DFT results

According to r2SCAN, a (100)-oriented surface of rammelsbergite (NiAs2) (Pnnm, No. 58) (9.3 Å film) (remark: doubtful: it includes the strain energy of another functional's geometry) has a surface energy of 1.33 J/m2.

According to LDA, the (010) surface of Ga3AlN3P (Cm) (5.0 Å film) (remark: doubtful: it includes the strain energy of another functional's geometry) has a surface energy of 1.28 J/m2.

According to EAM (force field), the L10 AuAg (101) surface (12.0 Å film) has a surface energy of 0.95 J/m2.

At the PBE level, the CdMnS2 (100) surface (Pmn2_1, No. 31) (6.1 Å film) shows a surface energy of 0.40 J/m2.

According to PBEsol+D3, the In2AlPAs2 (11-20) surface (P3m1, No. 156) (8.4 Å film) (remark: doubtful: it includes the strain energy of another functional's geometry) has a surface energy of 0.79 J/m2.

At the PBEsol level, the PtNiGeSi (110) surface (Pmm2, No. 25) (4.7 Å film) shows a surface energy of 0.82 J/m2.

At the r²SCAN+rVV10 level, the L10 FeNi (110) surface (8.7 Å film) (remark: doubtful: it includes the strain energy of another functional's geometry) shows a surface energy of 2.90 J/m2.

At the LDA level, the InI (010) surface (Cmcm, No. 63) (12.5 Å film) (remark: doubtful: it includes the strain energy of another functional's geometry) shows a surface energy of 0.23 J/m2.